amorphous InGaZnO4, O atom (bonded to 2 Ga and 1 Zn at 1.84 to 1.92 Å), no defects, quench #4; r2SCAN with semicore states (remark: such values missed their lab check; a learned potential made the glass); ¹⁷O C_Q: 4.64 MHz